Computed values

r2SCAN+rVV10 gives the reaction Si-O-H* + Sn(NMe2)4 → Si-O-Sn(NMe2)3* + HNMe2 (next cycle's ligand exchange; following O-H* + SiCl4 → O-SiCl3* + HCl and then O-SiCl3* + H2O → O-SiCl2(OH)* + HCl and then O-SiCl2(OH)* + H2O → O-SiCl(OH)2* + HCl and then O-SiCl(OH)2* + H2O → O-Si(OH)3* + HCl; the grafted Si is bonded to one O of the surface) on α-cristobalite SiO$_2$(101) surface with 4.9 single silanol groups/nm² (in-plane supercell area of 1.63 nm²) (remark: this method missed its lab check on barriers) an activation barrier (from the adsorbed state) of 0.27 eV, a transition-state energy (relative to the separated reactants) of -1.24 eV, a reverse barrier (from the adsorbed products) of 0.87 eV and an overall barrier (largest rise from any state to a later one, desorption included) of 0.89 eV.